an O vacancy with 2 N in place of 2 O beside it near the interface of amorphous Al2O3 on amorphous SiO2 (0.6 Å into the amorphous Al2O3 from interface 1) was studied in TASK (remark: one site in one model; the glass itself may hold the carrier; involves a charge at which two N have bonded as N2 or its anion; the defect moves or rebonds away from this site; includes a wider rearrangement of the stack; an unsure charge correction; the same calculation in HSE06 missed its lab check), where its trap energy ET − EV for the +3/0 transition, with respect to the a-Al2O3 valence band equals 0.99 eV.

Within DFT-HSE06, a near-interface indium vacancy in the Al2O3/As-terminated In0.5Ga0.5As(001) stack (8.4 Å into In0.5Ga0.5As from interface 2, lower As-terminated (001) In0.5Ga0.5As against Al2O3, site bonded to 4 As) (remark: one site in one model; one charge is only metastable; the defect moves or rebonds away from this site; not converged with the cell's size; this method missed its lab check) is found to have a trap energy ET − EV for the +1/0 transition, with respect to the a-Al2O3 valence band of 4.33 eV and an EC − Et (+1/0, a-Al2O3) of 1.11 eV.

Within DFT-HSE06, interstitial oxygen near the Al2O3/Ge(001) heterointerface (1.5 Å into the Ge from interface 2, the lower (001) face of Ge against Al2O3, bonded to 2 Ge at charge 0, bonded to 1 Al + 2 Ge at charge -2) (remark: one site in one model; one charge is only metastable; not converged with the cell's size; this method missed its lab check) is found to have a trap energy ET − EV for the 0/-2 transition, with respect to the a-Al2O3 valence band of 3.16 eV and an EC − Et (0/-2, a-Al2O3) of 2.28 eV.

Within DFT-HSE06, near-interfacial O_i defect in an a-Al2O3/a-InGaZnO4 stack (6.0 Å from interface 2 on the amorphous InGaZnO4 side, 2 O neighbours at q = +2, 1 Ga, 3 In and 1 Zn neighbours at q = -2) (remark: one site in one model; a metastable level; includes a wider rearrangement of the stack; not converged with the cell's size; this method missed its lab check) is found to have a trap energy ET − EV for the -1/-2 transition, with respect to the a-Al2O3 valence band of 1.19 eV and an EC − Et (-1/-2, a-Al2O3) of 4.25 eV.